crystal  symmetry  case  method  remark  result
β-Si3N4(0001) with 6.0 NH2 and 6.0 NH per nm²  -  reaction N-H* + ScCp3 → N-Sc(C5H5)2* + CpH (first ligand exchange), 1.50 nm² cell  HSE06-D3(BJ)//r2SCAN+rVV10  not checked against measurements; a ligand has slipped in that state  E(pre-reaction complex) − E(surface) − E(gas-phase reactant) -1.14 eV
monoclinic HfO2  P21/c  Ba on Hf's site next to a vacancy of O, on the O site with 3 Hf neighbours at a mean 2.08 Å, net spin 0 μB at charge -2 and 1 μB at charge -3  hybrid DFT (HSE06)  from an extrapolated curve; such values missed their lab check  relaxation energy in charge state -3, from the equilibrium geometry of charge state -2 0.74 eV; Huang–Rhys S of the final charge state -3 after a vertical transition at the geometry of charge state -2 18
lone W adatom on two epitaxial Pd monolayers strained to the in-plane lattice of the underlying Cu(100)  -  -  RPBE  the same calculation in r2SCAN+rVV10 missed its lab check on metal adatoms; the adatom is metastable, as it's lower once it enters or rearranges the surface; the adatom is partly embedded, or the surface buckles under it; the added element's arrangement is assumed  adatom adsorption energy, E_ads = E(slab+atom) − E(slab) − E(atom) -6.667 eV
CdI2-type HfS₂  -  Si-on-S substitution, in the growth that favours it most, with chemical potentials relative to the elements of -0.34 eV for Si and -1.85 eV for S  r2SCAN+rVV10 with HSE06 band edges  a lower state may be missing; not checked against measurements  defect formation energy of the +2 charge state for EF at the valence band edge 0.86 eV
anatase TiO₂(001) with a terminal hydroxyl coverage of 4.7 OH/nm²  -  reaction OH* + MeSO3H → O3SMe* + H2O (surface group's replacement), 1.28 nm² cell  r2SCAN+rVV10  not checked against measurements  adsorption energy before reaction, E(adsorbed) − E(separated) -1.03 eV; E(separated products) − E(separated reactants) -0.54 eV; energy change from separated reactants to products still adsorbed on the surface -1.36 eV; desorption energy of the volatile product 0.82 eV
fluorinated α-phase Al₂O₃(0001) with 10.2 F per square nanometre  -  reaction Al(dmae)2* + F* + Hdmae(g) → Al(dmae)3* + HF(g) (dmae = 2-dimethylaminoethoxide) at a top Al atom (originally bonded to 3 F and 3 O), in a rebuilt form of the surface, 1.37 nm² cell  rev-vdW-DF2//r2SCAN+rVV10  not checked against measurements; the surface has many rebuilt forms, and lower ones may exist  reaction energy for uptake of the ligand -0.04 eV
one boron atom introduced into the amorphous TiSi structure  -  mean over cells, without zero-point energy  PBEsol on rescaled r2SCAN geometries  not checked against measurements; the chain of hops may not join up in DFT; for H in metallic glasses such barriers are mostly above the measured ones; a learned potential made the glass  Ea,P per atom (α-rhombohedral B as reference) 1.38 eV; activation energy for diffusion Qd 2.17 eV
gaseous CoH2Cl  -  name: chlorodihydridocobalt  G0W0@ωB97X-D3(BJ)//ωB97X-D3(BJ)  not checked against measurements; a ground state's spin is unsure; a species has a lower, rearranged form  negative of the energy of occupied level 7 relative to vacuum, counted from the highest, degenerate levels grouped 13.5 eV; negative of the energy of occupied level 8 relative to vacuum, counted from the highest, degenerate levels grouped 24.2 eV